Calculated properties

According to r2SCAN, tetragonal yttrium orthoniobate has a formation energy of -3.5 eV atom⁻¹.

At the r2SCAN level, Th2N2Te [I4/mmm] (at 300 K) shows a κ_L ∥ a (within one 100 nm grain) of 11 W/(m·K), a κ_L along b in a single 100 nm grain of 11 W/(m·K) and a κ_L along c in a single 100 nm grain of 1.8 W/(m·K).

At the r2SCAN level, ThFe4P12 (thorium iron phosphide) [Im-3] shows a 1D u_rms(Th) at 298 K of 0.069 Å, a 1D u_rms(Fe) at 298 K of 0.047 Å and a 1D u_rms(P) at 298 K of 0.058 Å.

According to r²SCAN with spin–orbit coupling, positive charge carriers (holes) in K2NiF4-type Sr2HfO4 has a thermoelectric power at 600 K and a carrier density of 1e+18 cm⁻³ of 781 μV/K, a thermoelectric power at 600 K and a carrier density of 1e+19 cm⁻³ of 583 μV/K, a thermoelectric power at 600 K and a carrier density of 1e+20 cm⁻³ of 386 μV/K and a thermoelectric power at 600 K and a carrier density of 1e+21 cm⁻³ of 199 μV/K.